Q: What does r2SCAN give for a silicon dangling bond with three oxygen back bonds near the interface between SiO₂ and Si(001) (model 3) (3.6 Å into the amorphous SiO2 from interface 2, total charge 0, reaction: Si-H + HF → Si-F + H2) (remark: one path at one site in one model; more than one step, with one saddle converged; not checked against measurements)?
A: The energy of the transition state relative to the neutral passivated site alone and HF in the gas is 1.16 eV.